Compound, Space group, Functional, Result
blödite-type Na2Cd(SO4)2·4H2O, -, r2SCAN, O 2p orbital occupancy per atom 5.0; centroid of the occupied O 2p PDOS (E_VBM = 0) -2.96 eV
tetragonal F6 In1 Li1 Zn1, "P42nm, No. 102", r2SCAN, F 2p orbital occupancy per atom 5.7; centroid of the occupied F 2p PDOS (E_VBM = 0) -2.18 eV
monoclinic O9 P2 Pb2 V1, "P21/c, No. 14", r2SCAN+U, Pb 6s orbital occupancy per atom 1.9; centroid of the occupied Pb 6s PDOS (E_VBM = 0) -6.11 eV; Pb 6p orbital occupancy per atom 0.8; centroid of the occupied Pb 6p PDOS (E_VBM = 0) -4.44 eV; V 3d orbital occupancy per atom 3.0; centroid of the occupied V 3d PDOS (E_VBM = 0) -3.30 eV
orthorhombic In5 Mg6 Sn1, "Immm, No. 71", r2SCAN, In 5s orbital occupancy per atom 1.5; mean energy of the filled indium 5s states measured from the Fermi level -5.44 eV; In 5p orbital occupancy per atom 2.8; mean energy of the filled indium 5p states measured from the Fermi level -3.05 eV; Sn 5s orbital occupancy per atom 1.7; mean energy of the filled tin 5s states measured from the Fermi level -7.22 eV
triclinic Fe1 O6 Te1 Zn2, "P1, No. 1", r2SCAN+U, Te 5p orbital occupancy per atom 1.2; centroid of the occupied Te 5p PDOS (E_VBM = 0) -7.18 eV; O 2p orbital occupancy per atom 5.2; centroid of the occupied O 2p PDOS (E_VBM = 0) -4.32 eV
orthorhombic Ag1 La1 Sn2, "Cmcm, No. 63", r2SCAN, La 5d orbital occupancy per atom 2.1; mean energy of the filled lanthanum 5d states measured from the Fermi level -2.18 eV; La 4f orbital occupancy per atom 0.2; mean energy of the filled lanthanum 4f states measured from the Fermi level -1.39 eV; Ag 4d orbital occupancy per atom 9.8; mean energy of the filled silver 4d states measured from the Fermi level -5.44 eV
tetragonal Ba1 Na1 O4 U1, "I4mm, No. 107", r2SCAN+U, Ba 5p orbital occupancy per atom 5.9; centroid of the occupied Ba 5p PDOS (E_VBM = 0) -12.13 eV; U 6d orbital occupancy per atom 1.7; centroid of the occupied U 6d PDOS (E_VBM = 0) -4.05 eV; U 5f orbital occupancy per atom 2.6; centroid of the occupied U 5f PDOS (E_VBM = 0) -1.63 eV
monoclinic Ba2 O5 Sc2, "C2/c, No. 15", r2SCAN, Ba 5p orbital occupancy per atom 5.9; centroid of the occupied Ba 5p PDOS (E_VBM = 0) -10.66 eV; Sc 3d orbital occupancy per atom 1.4; centroid of the occupied Sc 3d PDOS (E_VBM = 0) -1.94 eV; O 2p orbital occupancy per atom 5.1; centroid of the occupied O 2p PDOS (E_VBM = 0) -1.49 eV
orthorhombic In3 Ti1 Zr2, "Cmmm, No. 65", r2SCAN, Zr 4d orbital occupancy per atom 3.2; mean energy of the filled zirconium 4d states measured from the Fermi level -1.68 eV; Ti 3d orbital occupancy per atom 2.8; mean energy of the filled titanium 3d states measured from the Fermi level -1.35 eV; In 5s orbital occupancy per atom 1.1; mean energy of the filled indium 5s states measured from the Fermi level -6.24 eV
tetragonal Nb2 Ta1 Zn1, "P4/mmm, No. 123", r2SCAN, Ta 5d orbital occupancy per atom 4.1; mean energy of the filled tantalum 5d states measured from the Fermi level -1.77 eV; Nb 4d orbital occupancy per atom 4.5; mean energy of the filled niobium 4d states measured from the Fermi level -1.85 eV; Zn 3d orbital occupancy per atom 9.9; mean energy of the filled zinc 3d states measured from the Fermi level -7.14 eV
Na2LaYTe4, P2/m, r2SCAN+rVV10, La 5d orbital occupancy per atom 1.9; La 4f orbital occupancy per atom 0.2; centroid of the occupied La 4f PDOS (E_VBM = 0) -0.90 eV; Y 4d orbital occupancy per atom 1.8; Te 5s orbital occupancy per atom 1.7; centroid of the occupied Te 5s PDOS (E_VBM = 0) -9.97 eV
monoclinic C13H7Cl2FO2, "P21, No. 4", r2SCAN+rVV10, C 2p orbital occupancy per atom 2.7; centroid of the occupied C 2p PDOS (E_VBM = 0) -5.00 eV; H 1s orbital occupancy per atom 0.7; centroid of the occupied H 1s PDOS (E_VBM = 0) -5.84 eV; O 2p orbital occupancy per atom 4.4; centroid of the occupied O 2p PDOS (E_VBM = 0) -4.19 eV